Q: What does DFT (PBEsol) give for neutral palladium on the cobalt site in Fe3CoPd4 [C2/m, no. 12] (simulation box of 32 atoms)?
A: The electronic DOS in a window of about ±0.4 eV centered on the Fermi energy is 0.820 states/eV per atom, the spin polarization near the Fermi level is -59.36 %, the net μ_spin per cell is 46.76 μB and the maximum atom-resolved spin moment is 3.027 μB.